Simulation summary

Calculations on ZnInGaTe2S2 [P1] with PBEsol yield a mean electron effective mass of 0.13 electron masses.
With MGGAC, we obtain for B2Se2ClF [Amm2] (remark: doubtful) a mean electron effective mass of 0.72 electron masses.
Calculations on Zr2N2O [I4/mmm] with PBEsol (remark: doubtful) yield a mean electron effective mass of 0.32 electron masses.
With LDA, we obtain for ZnBaOTe [P3m1] a mean electron effective mass of 0.16 electron masses.
With PBEsol, we obtain for CdZnBe2Se4 [I-4] a mean electron effective mass of 0.17 electron masses.
With r²SCAN+rVV10+SOC, we obtain for ZnPb3S3Se [R3m] (remark: doubtful: the gap is so narrow that the bands may be inverted) a mean electron effective mass of 0.32 electron masses.
Calculations on Zn3Cd2STe4 [R3m] with r2SCAN yield a mean electron effective mass of 0.13 electron masses.
Calculations on Rb2CsI3 [P-3m1] with LDA yield a mean electron effective mass of 0.29 electron masses.
With N12, we obtain for scheelite NbLuO4 [I41/a] a mean electron effective mass of 2.29 electron masses.
Calculations on Al6PAs5 [P-4m2] with r2SCAN yield a mean electron effective mass of 0.31 electron masses.
Calculations on Na3H2F [Immm] with HSE06 yield a mean electron effective mass of 0.52 electron masses.
Calculations on TaAgTlKSe4 [I222] with TM yield a mean electron effective mass of 0.81 electron masses.
With vdW-DF-cx, we obtain for TlNO3 [R3m] (remark: doubtful: it relaxed to a cell whose proportions differ from the given one's by over 8%) a mean electron effective mass of 1.55 electron masses.
With r²SCAN-L, we obtain for AlGa3InP5 [Cm] (remark: doubtful) a mean electron effective mass of 0.40 electron masses.
Calculations on Ga5NP4 [R3m] with HISS yield a mean electron effective mass of 0.16 electron masses.
Calculations on LaSbS2F2 [Pmn21] with optB88-vdW yield a mean electron effective mass of 0.56 electron masses.